RPBE//r²SCAN+rVV10 gives the reaction SiH2Cl* → SiHCl* + H* (decomposition of an adsorbed fragment; the group's H moves to a surface Si atom that is three or more bonds from its site, and its Si atom bonds to a surface Si atom that is two bonds from its site) at the two atoms of one dimer (Si-SiH2Cl and Si-Cl) on otherwise clean Si(001)-2×1 with one P atom replacing the atom at the nearest equivalent top site not bonded to the site (2.36 nm² simulation cell) (remark: not checked against measurements; a bare dimer is flat rather than buckled in some state) a reaction energy of -0.23 eV and a reaction energy (to the product, at the best site found) of -0.67 eV.

PBEsol ΔSCF on r²SCAN+rVV10 geometries predicts that an N atom (bonded to 2 C and Zr, and to Ru of the surface) of intact adsorbed ZrCp(NMe2)3 on Ru(0001)-(2×2) with 0.25 ML of O in hcp sites (θ = 0.99 nm⁻²) (remark: not checked against measurements) has a core-level N 1s binding-energy shift (relative to N bonded to 2 C and Zr in gaseous ZrCp(NMe2)3, after adding the adsorbate-free surface's work function) of 0.40 eV.

rev-vdW-DF2//r²SCAN+rVV10 gives the removal of one surface atom as H2O(g) on silanol-terminated alpha-quartz SiO2 (0001) surface (9.7 geminal OH/nm²) after a HCl uptake of 5.6 molecules/nm² (in-plane supercell area: 1.44 nm2) (remark: not checked against measurements; an upper bound) a removal energy (at the easiest site found, with any ligands taken from the surface) of 0.83 eV.

LAK on r²SCAN geometries gives Ge-doped β-Ga2O3 (C2/m, 1.67% of Ga sites substituted, 6.3×10²⁰ cm⁻³) (periodic neutral impurity centers of C1h symmetry, 4 O in the first coordination shell, pristine r2SCAN lattice vectors, non-SOC calculation) (remark: the same calculation in HSE06 missed its lab check; another form is close in energy, and other methods may prefer it) a calculated change in the band gap on doping (between the host-like band edges) of -0.046 eV.